Task: estimate the rev-vdW-DF2 result for Pd substituting for one Si atom 5.1 Å below the Si-terminated (021) surface of TiSi2 in the C49 structure (lattice parameters a < c < b) (remark: the real surface would probably be partly covered by its own adatoms).
Answer: height of Pd relative to the top atomic plane of the clean surface -5.15 Å, Pd displacement from the ideal lattice site 0.11 Å, nearest-neighbor Pd–Si distance 2.50 Å, nearest-neighbor Pd–Ti distance 2.70 Å, Bader net atomic charge Q(Pd) -0.90 e and greatest distance moved by a host atom 0.16 Å

Task: estimate the rev-vdW-DF2 result for substitutional Pd at a site 4.4 Å below the Ru(10-11) surface.
Answer: height of Pd relative to the top atomic plane of the clean surface -4.36 Å, Pd displacement from the ideal lattice site 0.01 Å, nearest-neighbor Pd–Ru distance 2.68 Å, Bader net atomic charge Q(Pd) -0.26 e and greatest distance moved by a host atom 0.06 Å

Task: estimate the rev-vdW-DF2 result for substitutional Pd at a site 4.3 Å below the Rh(111) surface.
Answer: height of Pd relative to the top atomic plane of the clean surface -4.34 Å, Pd displacement from the ideal lattice site 0.00 Å, nearest-neighbor Pd–Rh distance 2.71 Å, Bader net atomic charge Q(Pd) -0.09 e and greatest distance moved by a host atom 0.03 Å

Q: What does rev-vdW-DF2 give for substitutional Pd on the Rh site 3.3 Å below the Si-terminated (011) surface of MnP-type RhSi (unit cell with b < a < c)?
A: The height of Pd relative to the top atomic plane of the clean surface is -3.28 Å, the Pd displacement from the ideal lattice site is 0.05 Å, the nearest-neighbor Pd–Si distance is 2.44 Å, the nearest-neighbor Pd–Rh distance is 2.82 Å, the Bader net atomic charge Q(Pd) is -0.62 e and the greatest distance moved by a host atom is 0.10 Å.